Simulation summary

Within optB88-vdW//PBE0-D3(BJ), the gas-phase reaction Ta(N(CH3)2)5 → TaH(N(CH3)2)4 + CH3NCH2 (remark: the same calculation in ωB97M-V missed its lab check on main-group barriers; the saddle lies below the separated products) is found to have a ΔH‡_298 (single step) of 142.9 kJ/mol.
Within ωB97M-V//ωB97X-D3(BJ), the gas-phase oxidative addition Ru(dmbd)(CO)2 + NH3 → RuH(dmbd)(NH2)(CO)2 (dmbd: 2,3-dimethylbutadiene) (remark: this method missed its lab check on activation energies) is found to have a ΔH‡(298 K) relative to separated reactants on the singlet surface of 76.9 kJ/mol.
the gas-phase addition MoO2(acac)2 + NH3 → MoO(acac)2(NH2)(OH) (acac: acetylacetonate) was studied in ωB97M-V//ωB97X-D3(BJ) (remark: not checked against measurements), where its ΔH‡(298 K) relative to separated reactants on the singlet surface equals 133.8 kJ/mol.
Within ωB97M-V//PBE0-D3(BJ), the gas-phase reaction SiH3(NHiPr) → SiH4 + HN=CMe2 (remark: not checked against measurements) is found to have a ΔH^‡(298 K), single step of 299.4 kJ/mol, a single-step barrier height in Gibbs free energy at 298 K and 1 bar of 303 kJ/mol, a single-step barrier height in Gibbs free energy at 500 K and 1 bar of 304 kJ/mol and a single-step barrier height in Gibbs free energy at 700 K and 1 bar of 306 kJ/mol.
Within ωB97M-V//PBE0-D3(BJ), the gas-phase reaction Ga(acac)3 + H2O → Ga(OH)(acac)2 + Hacac (acac: acetylacetonato) (remark: not checked against measurements; a lower saddle may have been missed; the barrier from the reactants' complex may be much higher) is found to have a one-step barrier height in enthalpy at 298 K with respect to the free reactants of 79.7 kJ/mol, a single-step Gibbs energy of the transition state relative to separated reactants at 298 K and 1 bar of 124 kJ/mol, a single-step Gibbs energy of the transition state relative to separated reactants at 500 K and 1 bar of 155 kJ/mol and a single-step Gibbs energy of the transition state relative to separated reactants at 700 K and 1 bar of 186 kJ/mol.
Within PBE0-D3(BJ)//ωB97X-D3(BJ), the gas-phase reaction ZrCl4 + H2O2 → Zr(OOH)Cl3 + HCl (remark: the same calculation in ωB97M-V missed its lab check on activation energies; the saddle lies below the separated products) is found to have a ΔH‡(298 K) relative to separated reactants on the singlet surface of -2.1 kJ/mol.
Within r2SCAN-D4//ωB97X-D3(BJ), the gas-phase reaction Al(CH3CH(CH3)O)(CH3)2 + SiH3OH → Al(CH3CH(CH3)O)(OSiH3)(CH3) + CH4 (second reactant: a molecular model of a lone silanol, in its smallest model; surface modeled: silica) (remark: not checked against measurements) is found to have a ΔH‡(298 K) relative to separated reactants on the singlet surface of -35.3 kJ/mol.
the gas-phase reaction Sb(NEt2)3 → SbH(NEt2)2 + EtN=CHMe was studied in ωB97M-V//PBE0-D3(BJ) (remark: not checked against measurements), where its ΔH^‡(298 K), single step equals 252.3 kJ/mol, its single-step barrier height in Gibbs free energy at 298 K and 1 bar equals 254 kJ/mol, its single-step barrier height in Gibbs free energy at 500 K and 1 bar equals 254 kJ/mol and its single-step barrier height in Gibbs free energy at 700 K and 1 bar equals 254 kJ/mol.
the gas-phase abstraction InF3 + H → InF2 + HF was studied in PW6B95-D3(BJ)//ωB97X-D3(BJ) (remark: the same calculation in ωB97M-V missed its lab check on activation energies), where its enthalpy of the doublet transition state relative to the separated reactants at 298 K equals -8.2 kJ/mol.
Within PBE0-D3(BJ)//ωB97X-D3(BJ), the abstraction reaction VOCl3 + H → VOCl2 + HCl in the gas phase (remark: the same calculation in ωB97M-V missed its lab check on activation energies; a lower saddle may exist) is found to have an enthalpy of the doublet transition state relative to the separated reactants at 298 K of 6.5 kJ/mol.
the vapor-phase conversion of PtCl2(CO)2 and BH3 into PtHCl(CO)2 and BH2Cl by exchange of ligands was studied in r2SCAN-D4//ωB97X-D3(BJ) (remark: not checked against measurements), where its ΔH‡(298 K) relative to separated reactants on the singlet surface equals -28.2 kJ/mol.
the vapor-phase conversion of Ta(CH3)3Cl2 and Si2H6 into TaH(CH3)3Cl and SiH3SiH2Cl by exchange of ligands was studied in PW6B95-D3(BJ)//ωB97X-D3(BJ) (remark: not checked against measurements; the saddle lies below the separated products), where its ΔH‡(298 K) relative to separated reactants on the singlet surface equals 97.7 kJ/mol.
the gas-phase reaction Ti(OEt)4 + NH3 → Ti(NH2)(OEt)3 + EtOH was studied in r2SCAN-D4//PBE0-D3(BJ) (remark: not checked against measurements; the saddle lies below the separated products; the barrier from the reactants' complex may be much higher), where its one-step barrier height in enthalpy at 298 K with respect to the free reactants equals 44.3 kJ/mol.
the vapor-phase conversion of IrCl3 and Si2H6 into IrHCl2 and SiH3SiH2Cl by exchange of ligands was studied in PBE0-D3(BJ)//ωB97X-D3(BJ) (remark: not checked against measurements; strong spin-orbit coupling is left out), where its activation enthalpy at 298 K relative to the separated reactants on the triplet surface equals -106.0 kJ/mol.
Within PBE0-D3(BJ)//ωB97X-D3(BJ), gas-phase protolytic ligand exchange between Rh(CH2CHCH2)3 and CH3CH(CH3)OH forming Rh(CH3CH(CH3)O)(CH2CHCH2)2 and CH3CHCH2 (remark: the same calculation in ωB97M-V missed its lab check on activation energies; the saddle lies below the separated products) is found to have a ΔH‡(298 K) relative to separated reactants on the singlet surface of 47.8 kJ/mol.
Within PBE0-D3(BJ), the gas-phase reaction SiMe3(NMe2) + NH3 → SiMe2(NH2)(NMe2) + CH4 (remark: not checked against measurements; the barrier from the reactants' complex may be much higher) is found to have a one-step barrier height in enthalpy at 298 K with respect to the free reactants of 198.6 kJ/mol and an activation entropy at 298 K and 1 bar for a single step, relative to separated reactants of -161 J/(mol K).